Calculated properties

| Formula | Symmetry | System | Theory | Remark | Result |
|---|---|---|---|---|---|
| WSSe | R3m, #160 | ultrathin sheet, 1 ML | LDA+SOC | doubtful | IP 5.8 eV |
| In$_5$PAs$_4$ | Cm, #8 | neutral P$_{\mathrm{In}}$ defect (site 3 of 5), 30-atom supercell | r2SCAN | - | average outward displacement of the defect's nearest neighbors -0.106 Å; largest displacement magnitude among host-lattice atoms 0.116 Å |
| Zn3SSe2 | Cmc21 | (100) surface, 11.7 Å film | PBE+D3(BJ) | doubtful: it includes the strain energy of another functional's geometry | specific surface energy 0.6 J m⁻² |
| (10$\bar{1}$0)-oriented LiAuSn$_2$ surface | P$\bar{3}$m1, #164 | thickness t = 14.9 Å | PET-OMAD-S (machine-learned potential) | - | specific surface energy 0.6 J m⁻² |
| NbAs$_2$ (niobium diarsenide) | C2/m, #12 | (100) surface plane, thickness t = 16.4 Å | PBE | - | specific surface energy 1.4 J m⁻² |
| (11$\bar{2}$0)-oriented InAlSbAs surface | P3m1, #156 | thickness t = 15.3 Å | r2SCAN+D3(BJ)-ATM | - | electron affinity χ 4.1 eV |
| W$_2$Se$_3$S | Cm, #8 | ultrathin sheet, 2 layers thick | HSE06@PBE | - | theoretical direct band gap 1.975 eV |
| Cu2Bi2Al2S3Cl8 | P63/m | sheet, 2 layers | vdW-DF-C09 | - | IP 6.4 eV |